DFT results

- amorphous indium gallium oxide with an atomic In:Ga ratio of 1:5, In atom (bonded to 5 O at 2.07 to 2.30 Å), defect-free quenched configuration #3: LAK on r2SCAN geometries (remark: such values missed their lab check, which had only other elements; a learned potential made the glass) quadrupole coupling constant C_Q of ¹¹⁵In 88 MHz
- Si–N bond cleavage by aqueous OH⁻ in the silicon nitride cluster model SiF₃-NHSi(NH₂)₃, 3 additional explicit water molecules, 1 M etchant, associative mechanism: PBE0-D3(BJ)/SMD//B3LYP-D4 (remark: this method missed its lab check) G_rel of the 4th TS (Si–N bond-breaking step, 25 °C, separated reactants as reference) -27.1 kJ/mol, Gibbs free energy change from the separated reactants to the product complex at 25 °C -84.3 kJ/mol